When zinc on the indium site in orthorhombic InNbO4 (indium niobate) (Pnc2, #30) (on 1 of 4 sublattice sites) is calculated with B1WC, the computed largest spacing between adjacent energy levels near the Fermi level is 3.590 eV, the computed electronic gap between occupied and empty levels is 0.619 eV, the total magnetization of the cell is 1 μ_B and the largest on-site spin moment is 0.166 μ_B.

We ran HSE06 on iodine on the astatine site (4-fold site) in orthorhombic At3CaCs (Cmcm, #63) (I doping level: 5.56%) and found that its computed largest spacing between adjacent energy levels near the Fermi level is 3.684 eV and its computed electronic gap between occupied and empty levels is 3.684 eV.